With r2SCAN+rVV10, we obtain for antifluorite Rb2O (Fm-3m) (absolute temperature 300 K) a lattice thermal conductivity of 3.2 W/(m K), an isotopically pure lattice thermal conductivity of 3.2 W/(m K), a lattice thermal conductivity in 100 nm grains of 2.8 W/(m K), a lattice thermal diffusivity of 2.0 mm²/s, an isochoric heat capacity of 1.59 MJ/(m³ K) and a heat capacity weighted anharmonic linewidth percent of frequency of 7.1.